Task: estimate the r2SCAN meta-GGA result for TbCuPb (P63mc, #186).
Answer: d_NN(Cu–Pb) 2.74 Å and d_NN(Tb–Cu) 2.93 Å

Task: estimate the r2SCAN meta-GGA result for NdCo2As2 (I4/mmm, #139).
Answer: d_NN(Co–As) 2.32 Å and d_NN(Nd–As) 3.17 Å

Q: What does r2SCAN meta-GGA give for Fe2SbS3 (Pm, #6)?
A: The d_NN(Fe–S) is 2.22 Å and the d_NN(Sb–S) is 2.50 Å.

Q: What does r2SCAN meta-GGA give for BaNiCuAs2 (I-4m2)?
A: The d_NN(Cu–As) is 2.39 Å, the d_NN(Ni–As) is 2.39 Å and the d_NN(Ba–As) is 3.43 Å.

Q: What does r2SCAN meta-GGA give for ZrAuIn (F-43m)?
A: The d_NN(Au–In) is 2.80 Å and the d_NN(Zr–Au) is 2.80 Å.

Task: estimate the r²SCAN+rVV10 result for Cu3P4S3I3 (Pnma, #62).
Answer: d_NN(P–S) 2.09 Å, d_NN(Cu–P) 2.17 Å and d_NN(Cu–I) 2.59 Å

Task: estimate the r2SCAN meta-GGA result for defect pyrochlore lead metastannate.
Answer: d_NN(Sn–O) 2.06 Å and d_NN(Pb–O) 2.60 Å

Task: estimate the r2SCAN meta-GGA result for RhPtZn6 (Pmm2, #25).
Answer: shortest Zn–Zn distance 2.56 Å, d_NN(Rh–Zn) 2.61 Å and d_NN(Pt–Zn) 2.63 Å

Q: What does r²SCAN+rVV10 give for CsHg2S2Cl (Pmmn)?
A: The d_NN(Hg–S) is 2.35 Å, the d_NN(Cs–S) is 3.38 Å and the d_NN(Cs–Cl) is 3.41 Å.

Q: What does r2SCAN meta-GGA give for La3Au4Zn2 (Amm2, #38)?
A: The d_NN(Au–Zn) is 2.70 Å, the d_NN(La–Au) is 3.04 Å and the shortest Au–Au distance is 3.05 Å.

Q: What does r2SCAN meta-GGA give for CaNiIr2Ga4 (R-3m, #166)?
A: The d_NN(Ni–Ga) is 2.51 Å, the d_NN(Ir–Ga) is 2.54 Å and the d_NN(Ca–Ga) is 3.06 Å.

Q: What does r²SCAN+rVV10 give for PtTeS (C2/m)?
A: The d_NN(Pt–S) is 2.43 Å and the d_NN(Pt–Te) is 2.64 Å.

Q: What does r²SCAN+rVV10 give for KNpSnCl6 (P-31c, #163)?
A: The d_NN(Np–Cl) is 2.75 Å, the d_NN(Sn–Cl) is 2.83 Å and the d_NN(K–Cl) is 3.10 Å.

Task: estimate the r2SCAN meta-GGA result for TaRuGa (P-62m, #189).
Answer: d_NN(Ru–Ga) 2.57 Å and d_NN(Ta–Ru) 2.72 Å

Task: estimate the r²SCAN+U result for NiMnTi2O6 (R3, #146).
Answer: d_NN(Ti–O) 1.88 Å, d_NN(Ni–O) 2.07 Å and d_NN(Mn–O) 2.09 Å

Task: estimate the r²SCAN+rVV10 result for CdGe3Br8 (R-3m, #166).
Answer: d_NN(Cd–Br) 2.79 Å and d_NN(Ge–Br) 2.81 Å

Task: estimate the r²SCAN+rVV10 result for RbTiSeS2 (P-1).
Answer: d_NN(Ti–S) 2.26 Å, shortest Se–Se distance 2.40 Å and d_NN(Rb–S) 3.33 Å

Task: estimate the r2SCAN meta-GGA result for SrMg3Ir (Pm-3m, #221).
Answer: d_NN(Mg–Ir) 2.53 Å and d_NN(Sr–Mg) 3.58 Å

Task: estimate the r2SCAN meta-GGA result for Sc4NiIr2Zn (R-3m, #166).
Answer: d_NN(Sc–Ni) 2.73 Å, d_NN(Sc–Ir) 2.75 Å and d_NN(Sc–Zn) 2.81 Å

Task: estimate the r2SCAN meta-GGA result for Na3Ca2TaO6 (C2/m, #12).
Answer: d_NN(Ta–O) 2.01 Å, d_NN(Ca–O) 2.32 Å and d_NN(Na–O) 2.37 Å

Task: estimate the r²SCAN+rVV10 result for Ca2AuBi (Fm-3m, #225).
Answer: d_NN(Ca–Au) 3.26 Å and d_NN(Ca–Bi) 3.26 Å

Q: What does r2SCAN meta-GGA give for CeIr2Zn20 (Fd-3m, #227)?
A: The d_NN(Ir–Zn) is 2.51 Å, the shortest Zn–Zn distance is 2.61 Å and the d_NN(Ce–Zn) is 3.06 Å.

Task: estimate the r²SCAN+U result for NaCoMnCl6 (C2/c, #15).
Answer: d_NN(Mn–Cl) 2.33 Å, d_NN(Co–Cl) 2.37 Å and d_NN(Na–Cl) 2.72 Å

Task: estimate the r2SCAN meta-GGA result for Y2GaSi (P21/m, #11).
Answer: d_NN(Ga–Si) 2.53 Å and d_NN(Y–Si) 3.00 Å